Computed values

Calculations on B on Si's site next to a vacancy of Si in zinc-blende SiGe (space group F-43m) (an ordered alloy, charge -1, spin 1, about Cs symmetry) with PBEsol on HSE06 geometries yield a summed spin population Σρ(B) of 0.01 electrons, a summed spin population Σρ(Ge) of 1.22 electrons and a summed spin population Σρ(Si) of 0.77 electrons. With hybrid DFT (HSE06), we obtain for monoclinic (P21/c) HfO2 with La on 12.5% of the cation sites and compensating vacancies on 3.12% of the O sites, with the dopants clustered on neighbouring sites (relaxed lattice, Hf28La4O62 simulation cell) (remark: not checked against measurements; the monoclinic phase is strongly distorted) an orientationally averaged ε_∞ of 4.21. Calculations on an O atom (bonded to 4 In; to 3 In without the defect; 2.89 Å from the defect) at interstitial H (charge +1; as a hydroxyl; nearest metals In at 2.6 Å, In at 2.7 Å, In at 2.8 Å, In at 2.9 Å and In at 3.0 Å) in non-crystalline In-Ga oxide of metal composition In:Ga = 3:1 with DFT (r2SCAN) (remark: not checked against measurements; a learned potential made the glass; includes a lasting rearrangement of the glass; without the cell's charged background, about 0.2 eV higher per unit of positive charge; with the core hole its sign may differ) yield an initial-state O 1s core-level binding energy shift relative to the O average in the defect-free film of -0.03 eV and a change in the atom's initial-state O 1s binding energy on introducing the defect of 0.09 eV. Calculations on the reaction Y* + 3 F* + NH3(g) → Y vacancy + YF3(NH3)(g) at a top Y atom (originally bonded to 8 F) on YF3 (010) surface (1.66 nm² surface cell) with rev-vdW-DF2//r2SCAN+rVV10 (remark: not checked against measurements) yield an overall ΔE per removed atom of 4.29 eV. Calculations on WSe2 (4 layers, AbA BcB CaC BcB from bottom to top) (stacking order: bottom → top, anions: uppercase) with optB86b-vdW (remark: not checked against measurements) yield an interlayer distance between the facing atomic planes of layers 1 and 2 from the bottom of 3.198 Å, an interlayer distance between the facing atomic planes of layers 2 and 3 from the bottom of 3.198 Å and an interlayer distance between the facing atomic planes of layers 3 and 4 from the bottom of 3.198 Å. Calculations on the etch step (*O)2SiF2 + CF4(g) → (*O)SiF3 + *OCF3 (CF4 breaking the Si-O back bond) on SiO2 (amorphous, F coverage 4.1 nm⁻²) (Si site with initial bond lengths Si-F 1.56, 1.58 Å and Si-O 1.60, 1.61 Å, breaking the 1.61 Å bond, 1.45 nm² cell) with rev-vdW-DF2//r2SCAN+rVV10 (remark: not checked against measurements; one patch of a glass that a learned potential made; one site of one small amorphous model; the surface is metastable, as it has a lower form) yield an adsorption energy ΔE_ads of the unreacted species (more negative = more strongly bound) of -0.25 eV and a product energy minus the sum of the isolated reactant energies of 0.16 eV. With binary-encounter-Bethe (BEB) theory on Hartree-Fock orbitals with an ωB97M-V threshold, we obtain for gaseous Zr(OMe)4 (name: tetramethoxozirconium) (remark: not checked against measurements; Hartree-Fock's electronic state may differ from DFT's) a total electron ionization cross section at 10 eV of 0.0884 Å², a total electron ionization cross section at 12 eV of 0.729 Å², a total electron ionization cross section at 15 eV of 2.54 Å², a total electron ionization cross section at 20 eV of 6.56 Å², a total electron ionization cross section at 30 eV of 13.3 Å² and a total electron ionization cross section at 50 eV of 19.5 Å². Calculations on thermal ALD of CuAl2 on Al-terminated θ-CuAl2(001) from Cu(P(CH3)3)Cp, then Al(CH3)3, then H2 (doses: 10 Pa for 2 s then 100 Pa for 10 s then 100 Pa for 10 s, with 5 s purges) with a mean-field microkinetic model on optB88-vdW//rev-vdW-DF2 (worse than guessing on published processes) (remark: this model missed its lab check; the precursor already loosens a ligand as it lands; the model has no sink for the precursor's carbon, so any that stays limits growth; saturation is unsure, as dense layers rebuild the surface; growth, off the film's composition, with solid C favoured; the amount may depend on the film's assumed reach; the co-reactant alone keeps depositing its own metal; the cycles swing, perhaps falsely, and their mean is taken) yield a net Al GPC at 400 °C of 7.8 atoms/nm² and a net Cu GPC at 400 °C of 8.8 atoms/nm². With RPBE//rev-vdW-DF2, we obtain for Mo4P3 (space group Pnma) (remark: not checked against measurements) a heat of formation at 298 K from solid molybdenum and black phosphorus, with harmonic phonons of -0.554 eV/atom. Calculations on a C_i center in 3C-SiC (3C polytype, charge 0, spin 1, about D2d symmetry, nucleus: Si with 4 C at 1.88 to 1.90 Å, 3.05 Å from the atom with the most spin, mean of 4 alike) with DD-PBE0 on HSE06 geometries yield a spin-up minus spin-down electron count in the atom's Voronoi cell of 0.001 electrons. Calculations on an H atom (neighbours Ga at 1.63 Å (which has 3 O), Zn at 1.74 Å (3 O); nearest O at 2.73 and 2.82 Å) at an O vacancy holding one H (charge +1; as H on metal; the missing O was bonded to 1 Ga and 2 Zn; nearest metals Ga at 1.8 Å, Zn at 1.9 Å, Zn at 2.3 Å, Zn at 2.6 Å and Ga at 3.3 Å) in amorphous In-Ga-Zn-O (In:Ga:Zn = 1:3:6) with LAK on r2SCAN geometries (remark: such values missed their lab check, which had only other elements; a learned potential made the glass) yield a ²H C_Q of 0.079 MHz and an EFG asymmetry parameter η of 0.37. With hybrid DFT (HSE06), we obtain for a vacancy of Mo beside O on S's site in free-standing monolayer 2H-MoS2 (remark: a charge is only barely stable; such values missed their lab check) an E(+/0) - E_VBM of 0.01 eV, an E_CBM - E(+/0) of 2.21 eV and a vacuum-aligned ε(+1/0) of -6.36 eV.